First-principles data

Calculations on tetragonal SrTiO3 (space group I4/mcm) with r2SCAN+U+rVV10 yield a crystallographic density D$_{x}$ of 5.14 g/cc and a decomposition energy ΔE$_{d}$ (compound minus competing phases) of -54 meV atom⁻¹. Experiment gives SrTiO3 (Pm-3m) a density of 5.04 g/cm³.

With r2SCAN, we obtain for trigonal Ag1 Cu5 Li11 Na1 Sn6 (space group P3m1) a crystallographic density D$_{x}$ of 5.32 g/cc, a decomposition energy ΔE$_{d}$ (compound minus competing phases) of 27 meV atom⁻¹, a cohesive energy E$_{c}$ of 2.81 eV atom⁻¹ and a DOS(E$_{F}$) of 0.27 per eV per atom.